{"formula": "V₂Rh₃", "sg": "No. 71", "xc": "AM05", "volume per atom [Å³ per atom]": 13.3}
{"formula": "BaGa", "sg": "R-3m", "case": "+3% uniaxial strain along [11-20]", "xc": "PET-OMat-S (machine-learned potential)", "lowest optical-branch frequency at the BZ center (negative for an imaginary mode) [cm⁻¹]": 23.14}
{"formula": "AlB₂N₂P", "sg": "No. 119", "xc": "PET-OMAD-S (machine-learned potential)", "volume per atom [Å³ per atom]": 9.3}
{"formula": "CsRbSn₂O₃", "sg": "No. 166", "xc": "DFT-PBEsol", "lowest optical-branch frequency at the BZ center (negative for an imaginary mode) [cm⁻¹]": 45.05}
{"formula": "CaPbSSe", "sg": "R3m", "xc": "MN12-SX", "calculated direct gap Eg,dir [eV]": 2.451}
{"formula": "ZnN", "sg": "No. 216", "xc": "MS2", "electronic DOS in a window of about ±0.4 eV centered on the Fermi energy [states/eV per atom]": 0.706}
{"formula": "Al₈P₄As₃Sb", "sg": "No. 156", "xc": "DFT-PBEsol", "Debye characteristic temperature from elastic data [K]": 411.6}
{"formula": "NiCu₃Ag₂", "sg": "No. 164", "case": "-1% [0001] uniaxial strain", "xc": "DFT-PBEsol", "volume per atom [Å³ per atom]": 13.0}
{"formula": "InGa₂Al₂Sb₅", "sg": "No. 8", "xc": "DFT-r2SCAN", "lowest optical-branch frequency at the BZ center (negative for an imaginary mode) [cm⁻¹]": 43.66}
{"formula": "SrCa₃Au₄As₄", "sg": "No. 12", "xc": "SevenNet-l3i5 (machine-learned potential)", "remark": "doubtful: the cell and its end members may not have kept one structure", "mixing enthalpy with respect to P63/mmc SrAuAs and P63/mmc CaAuAs [meV atom⁻¹]": 1.379}
{"formula": "Ca₂PtInN", "sg": "No. 123", "xc": "optB86b-vdW", "electronic DOS in a window of about ±0.2 eV centered on the Fermi energy [states/eV per atom]": 0.692}
{"formula": "CaRuCoSi₂", "sg": "No. 119", "xc": "DFT (LDA)", "electronic DOS in a window of about ±0.2 eV centered on the Fermi energy [states/eV per atom]": 0.545}